AgZn2 (Cmcm); r²SCAN; mean Bader basin volume (Ag): 17.8 Å³; mean Bader basin volume (Zn): 13.7 Å³
ZrIn2 (Cmmm); r²SCAN; interband ε2 (3 eV): 18; interband ε2 (5 eV): 11
Ba5Ge2Te2 (Cmce); r2SCAN+rVV10; shear modulus: 18.0 GPa; Young's modulus: 45.4 GPa; Poisson ratio: 0.26; density: 5.26 g/cm³; hydrostatic bulk modulus: 32.0 GPa; universal anisotropy index: 0.38
CHfSeTi (P63mc); r²SCAN; plasma frequency: 2.78 eV; rms Fermi velocity: 4.26 ×10⁵ m/s; resistivity times mean free path: 32.2 ×10⁻¹⁶ Ω m²; lowest plasma frequency: 2.44 eV; highest plasma frequency: 2.94 eV; resistivity times mean free path along best axis: 27.9 ×10⁻¹⁶ Ω m²
Cs3NpBr6 (P21/c); r2SCAN+U; mean Bader basin volume (Cs): 41.4 Å³; mean Bader basin volume (Np): 22.2 Å³; mean Bader basin volume (Br): 46.1 Å³
CsPuSnSe3 (P21/m); r2SCAN+rVV10; effective density of valence states at 300 K: 6.3e+19 per cm³; distance to the next valence band of its spin: 0.24 eV; distance to the valence top of the other spin: 0.62 eV
GaSr (Cmcm); r²SCAN; formation energy: -0.4 eV per atom
LiFePO4 (Pnma); r2SCAN+U shifted to the HSE06 gap; refractive index at 589 nm (along a): 1.72; refractive index at 589 nm (along b): 1.72; refractive index at 589 nm (along c): 1.73; vs experiment: refractive index = 1.695 (triphylite, at 589 nm, middle principal value), refractive index = 1.696 (triphylite, at 589 nm, least principal value)
Au5Cu2Pd5 (C2/m); r²SCAN; bulk modulus: 168 GPa
CoFeGa2 (I4/mmm); r²SCAN; states at the Fermi level: 0.29 per eV per atom
Pd4Pt2Sn (C2/m); r²SCAN; width of hyperbolic range: 0.00 eV; mean interband ε2 from 800 to 2500 nm: 68
Cl6Ga2InNp (R3); r2SCAN+rVV10; formation energy: -1.4 eV per atom
sainfeldite (Ca5(HAsO4)2(AsO4)2·4H2O); r²SCAN; energy above hull: 0.0 meV/atom; cohesive energy: 4.50 eV/atom; density: 2.99 g/cm³; vs experiment: density = 3.04 g/cm³ (sainfeldite)
TaCoAl (Cmcm); r²SCAN; formation energy: -0.3 eV per atom
NbRuRhZn (F-43m); r²SCAN; volume: 15 Å³ per atom
Pd2Si2Yb (I4/mmm); r²SCAN; net spin moment (with spin-orbit coupling): 0.11 μB per formula unit
FrGdS2 (R-3m); r2SCAN+rVV10; distance to the next valence band of its spin: 0.00 eV
C9H25NOPbSi2 (P-1); r2SCAN+rVV10; hole mass (at 11° from [1−1−1]): 14 m_e; hole mass (at 29° from a): 30 m_e
Cl2F4Rb2Tc (C2/m); HSE06; calculated least direct gap: 3.91 eV
K2O7P2Sr (P21/c); HSE06; calculated band gap: 6.7 eV
Rb3CrCl7 (P4/mbm); r2SCAN+U+rVV10; field gradient Vzz (Cr): -4.92 ×10²¹ V/m²; field gradient's asymmetry (Cr): 0.10; quadrupole coupling size (Cr): 17.9 MHz; highest NQR line (Cr): 8.95 MHz
AgCl6CsRu (C2); r2SCAN+rVV10 shifted to the HSE06 gap; refractive index at long wavelengths: 2.00; electronic permittivity: 3.99; birefringence at long wavelengths: 0.273; birefringence at 589 nm: 1.662; onset of direct absorption at 1 per μm: 1.61 eV; calculated onset above band gap: 0.07 eV
CuNi (Pmmn); r²SCAN; largest spin moment within a sphere: 0.59 μB
BiCa3P (C2/c); r2SCAN shifted to the HSE06 gap+SOC; refractive index at long wavelengths: 3.07; electronic permittivity: 9.42; refractive index at 589 nm: 4.01; birefringence at long wavelengths: 0.078; birefringence at 589 nm: 0.263; onset of direct absorption at 1 per μm: 1.29 eV